DFT results

interphase-boundary diffusion of Ge along coincidence-matched Rh(111)/O-terminated α-quartz SiO2(0001), 13:4 surface unit cells, twist angle 13.9°, in-plane strain in SiO2 of -1.5% and -1.5%; DFT-r2SCAN (remark: this method missed its lab check; an idealized interface); energy difference between substitutional Ge and the most stable state of Ge there 0.00 eV; energy of the Ge–vacancy pair on the Rh lattice sites above the Ge ground-state configuration there 0.26 eV